Computed values

Q: What does r²SCAN+U shifted to the HSE06 gap give for Sr2FeInO5 in Cmc21?
A: The static refractive index n(0) is 1.97, the ion-clamped dielectric constant is 3.87, the refractive index n (λ = 589 nm) is 2.02, the birefringence Δn at long wavelengths is 0.042, the Δn at 589 nm is 0.044 and the νd is 26.

Task: estimate the r²SCAN+rVV10 shifted to the HSE06 gap result for Bi2VSe4 in C2/m, no. 12.
Answer: static refractive index n(0) 3.41, ion-clamped dielectric constant 11.7, refractive index n (λ = 589 nm) 3.79, birefringence Δn at long wavelengths 0.248, Δn at 589 nm 0.816 and energy at which direct absorption first reaches 1 per micrometre 1.53 eV

Q: What does r²SCAN+rVV10 shifted to the HSE06 gap give for Fr2Rb5O2Br3 in I4/mmm, no. 139?
A: The static refractive index n(0) is 1.70, the ion-clamped dielectric constant is 2.89, the refractive index n (λ = 589 nm) is 1.76, the birefringence Δn at long wavelengths is 0.095, the Δn at 589 nm is 0.181 and the energy at which direct absorption first reaches 1 per micrometre is 1.94 eV.

Task: estimate the r²SCAN+U shifted to the HSE06 gap result for MgVF6 in P-1, no. 2.
Answer: static refractive index n(0) 1.54, ion-clamped dielectric constant 2.37, refractive index n (λ = 589 nm) 1.56, birefringence Δn at long wavelengths 0.023, Δn at 589 nm 0.024 and νd 35

Task: estimate the r²SCAN+rVV10 shifted to the HSE06 gap result for Tl3BiNp2S6 in C2/m, no. 12.
Answer: static refractive index n(0) 2.84, ion-clamped dielectric constant 8.07, refractive index n (λ = 589 nm) 3.23, birefringence Δn at long wavelengths 0.081, Δn at 589 nm 0.149 and energy at which direct absorption first reaches 1 per micrometre 1.86 eV

Task: estimate the r²SCAN+rVV10 shifted to the HSE06 gap result for K3TaPo2Se2 in Fmm2, no. 42.
Answer: static refractive index n(0) 2.34, ion-clamped dielectric constant 5.46, refractive index n (λ = 589 nm) 2.74, birefringence Δn at long wavelengths 0.155, Δn at 589 nm 0.480 and energy at which direct absorption first reaches 1 per micrometre 1.96 eV

In the lab, KBO2 (R-3c) shows a refractive index of 1.526 (at 589 nm, middle principal value).
Q: What does r²SCAN shifted to the HSE06 gap give for KBO2 in R-3c, no. 167?
A: The static refractive index n(0) is 1.53, the ion-clamped dielectric constant is 2.34, the refractive index n (λ = 589 nm) is 1.54, the birefringence Δn at long wavelengths is 0.077, the Δn at 589 nm is 0.080 and the νd is 73.

Q: What does r²SCAN+rVV10 shifted to the HSE06 gap give for CsTlGa2Cl8 in R-3, no. 148?
A: The static refractive index n(0) is 1.73, the ion-clamped dielectric constant is 3.00, the refractive index n (λ = 589 nm) is 1.76, the birefringence Δn at long wavelengths is 0.004, the Δn at 589 nm is 0.005 and the νd is 37.